DFT results

otherwise adsorbate-free AlAs(110) surface, reaction Ga(CH3)2* → GaCH3* + CH3(g) (desorption of a radical) at a surface As atom, periodic surface cell, 1.36 nm² by r2SCAN+rVV10 -> length of the Ga-C bond before it breaks 1.96 Å